First-principles data

Compound  Symmetry  System  Theory  Remark  Result
Zr2HfSe6  P-3m1, No. 164  -  HSE06 with spin–orbit coupling  -  relaxation-time-normalized electrical conductivity of the undoped crystal parallel to the c axis at 600 K 0.0023 ×10¹⁸ per Ω m s; relaxation-time-normalized electrical conductivity of the undoped crystal parallel to the c axis at 900 K 0.056 ×10¹⁸ per Ω m s
Ir2NiSr2  Immm, No. 71  193Ir Mössbauer spectrum  r2SCAN  -  Ir Mössbauer ΔEQ -1.59 mm/s; principal component of the electric field gradient at the iridium site -10.1 ×10²¹ V/m²; Ir quadrupolar asymmetry parameter ηQ 0.32
Zn0.5625Hg0.4375S/MgSe0.75S0.25 heterojunction, (001) orientation, at the in-plane lattice constant of ZnSe  -  -  HSE06 with spin–orbit coupling  the hole barrier from the first layer into the second missed its lab check  hole barrier from the first layer into the second layer 0.560 eV
CuNi6Cr  P4/mmm, No. 123  -  r²SCAN with spin–orbit coupling  -  magnetocrystalline anisotropy constant -0.040 MJ/m³; anisotropy energy E_ani -0.011 meV per magnetic atom
AuPd2Mg3YGd2  Amm2, No. 38  -  r2SCAN  -  principal component of the electric field gradient at the gold site 7.03 ×10²¹ V/m²; Au quadrupolar asymmetry parameter ηQ 0.19
rhombohedral LaAlO3  R-3c  Mg on Al's site next to Sr on La's site  HSE06  the host may rearrange around Mg_Al–Sr_La(+2); a level of Mg_Al–Sr_La may be missing  E_bind for Mg_Al⁺² + Sr_La⁰ -> (Mg_Al-Sr_La)⁺² (energy cost of separating the pair) 0.44 eV
monoclinic ZrO2  P2_1/c, No. 14  nearest-neighbor Sr_Zr–Cl_O pair  r2SCAN  Cl_O–Sr_Zr(+1) is lower with its parts further apart; the host may rearrange around Sr_Zr(0)  E_bind for Cl_O⁺¹ + Sr_Zr⁰ -> (Cl_O-Sr_Zr)⁺¹ (energy cost of separating the pair) 0.59 eV
HgEuRbSe3  Cmcm, No. 63  -  r²SCAN+rVV10  -  Rb quadrupolar asymmetry parameter ηQ 0.26; principal component of the electric field gradient at the mercury site -18.5 ×10²¹ V/m²; Hg quadrupolar asymmetry parameter ηQ 0.33